DFT-HSE06 run on HZO [#65], B substitutional on O, occupying the 4j Wyckoff position, mean distance 2.10 Å to 2 Hf and 1 Zr neighbours, chemical potentials set to their elemental values (remark: an unsure finite-size correction; not checked against measurements) finished: defect formation energy at mid-gap = 3.87 eV, most stable charge state with the Fermi level at midgap = 5 e, defect formation energy ΔHD,q (q = +5, EF = EV) = -9.43 eV
r²SCAN+rVV10 run on polar orthorhombic (Pca21) Hf0.5Zr0.5O2 with Er on 6.25% of the cation sites and compensating vacancies on 1.56% of the O sites, (001)-oriented film, ε = +2% (biaxial), one Hf15Zr15Er2O63 special quasirandom structure, monodomain, x1 along the long cell axis, x3 along P referenced to fluorite (remark: not checked against measurements) finished: piezoelectric modulus e33 = -1.97 C m⁻², piezoelectric modulus e31 = -2.58 C m⁻², piezoelectric modulus e32 = -1.84 C m⁻², piezoelectric modulus e15 = -0.48 C m⁻², piezoelectric modulus e24 = 0.47 C m⁻²
ωB97M(2)//PBE0-D3(BJ) run on gas-phase reaction MoCpEt(CO)3 + H2 → MoCpH(CO)3 + C2H6 (remark: not checked against measurements) finished: ΔrH(298 K) = -89.1 kJ/mol
DFT-r2SCAN run on cubic BAs [F-43m], interstitial Na, in the lowest form on its migration path (remark: not checked against measurements) finished: relaxation volume in charge state +1 with the Fermi level at the valence band maximum = 17.3 Å³, relaxation volume in charge state +1 with the Fermi level at the conduction band minimum = 16.2 Å³
r²SCAN+rVV10 run on PhSH adsorbed on amorphous Si2N2O with 1.7 NH2, 3.4 OH and 3.4 NH per nm², molecular adsorption, coverage 0.85 nm⁻² (remark: one small patch, and a learned potential made the glass; the surface is metastable, as it has a lower form) finished: S-H(ads)···O hydrogen bond length (shortest, H···O) = 2.26 Å
collision theory for hard spheres 5 Å across run on PtCl2(CO)2 + SiCl2 → Pt(SiCl3)Cl(CO)2 (insertion, gas phase) (remark: not checked against measurements; no saddle was found, and the real rate may be far lower; may be far slower at low pressure) finished: log10 of an upper limit on the rate constant (cm³ molecule⁻¹ s⁻¹) at 100 °C in the high-pressure limit = -9.6, log10 of an upper limit on the rate constant (cm³ molecule⁻¹ s⁻¹) at 200 °C in the high-pressure limit = -9.5, log10 of an upper limit on the rate constant (cm³ molecule⁻¹ s⁻¹) at 300 °C in the high-pressure limit = -9.5, log10 of an upper limit on the rate constant (cm³ molecule⁻¹ s⁻¹) at 400 °C in the high-pressure limit = -9.5
HSE06-D3(BJ)//r²SCAN+rVV10 run on H-covered Si(110), reaction SiH2(g) + H* → SiH3* (insertion in a surface bond) at a surface Si atom, periodic surface cell, 1.25 nm² (remark: not checked against measurements; a structure isn't fully relaxed) finished: adsorption energy before reaction (negative if bound) = -1.22 eV, reaction energy ΔE, separated reactants → product = -2.95 eV
DFT-PBEsol run on Ti-alloyed polar Pca2₁ HfO2 with Ti on 25% of cation sites, stress-free, single Hf24Ti8O64 special quasirandom structure, collective polarization reversal through the Pbcm intermediate with oxygen crossing the cation planes (remark: the same calculation in r2SCAN+rVV10 missed its lab check; real films switch at far lower fields) finished: homogeneous-switching coercive field from the path's steepest slope, forward = 14.8 MV/cm, backward intrinsic coercive field (maximum-slope estimate from the switching path) = 14.8 MV/cm